DFT results

Q: What does LDA give for AlNbO₄ in P4̄m2, No. 115?
A: The atomic volume is 9 A^3/atom.

Q: What does PBEsol give for Si5C4Ge in Imm2?
A: The atomic volume is 12 A^3/atom.

Q: What does PET-OMat-S+D3(BJ) (machine-learned potential) give for MgGeSb₂ in Pna2₁, No. 33?
A: The atomic volume is 31 A^3/atom.

Q: What does PBEsol give for In2GaAlO6 in P-6m2 (+0.5% biaxial strain in the (0001) plane)?
A: The atomic volume is 11 A^3/atom.